Simulation summary

Formula; Functional; Remark; Result
diffusion of Ge along the (11-21)[1-100] symmetric tilt GB in hcp Ru; DFT-PBEsol; the same calculation in r2SCAN missed its lab check; "Q along [1-100] (formation + migration) 3.28 eV; Q along [11-2-6] (formation + migration) 3.40 eV; activation energy difference relative to bulk diffusion, along the easiest direction -1.46 eV; activation enthalpy of s·δ·Dgb relative to volume diffusion, lowest-energy direction -2.19 eV"
Mo diffusion in fcc Rh along the Σ3 (112) symmetric tilt grain boundary with tilt axis [1-10]; DFT-PBEsol; the same calculation in r2SCAN missed its lab check; "Q along [1-10] (formation + migration) 2.90 eV; Q along [11-1] (formation + migration) 3.00 eV; activation energy difference relative to bulk diffusion, along the easiest direction -1.33 eV; activation enthalpy of s·δ·Dgb relative to volume diffusion, lowest-energy direction -1.40 eV"
intragranular diffusion of Mo in bulk Cu; DFT-PBEsol; the same calculation in r2SCAN missed its lab check; Q (formation + migration) 2.17 eV
F transport along the Σ9 (114) symmetric [1-10]-tilt grain boundary in face-centered cubic Ir; DFT-r2SCAN; this method missed its lab check; "Q along [1-10] (formation + migration) 0.98 eV; Q along [22-1] (formation + migration) 3.52 eV; activation energy difference relative to bulk diffusion, along the easiest direction -1.96 eV; activation enthalpy of s·δ·Dgb relative to volume diffusion, lowest-energy direction -3.62 eV"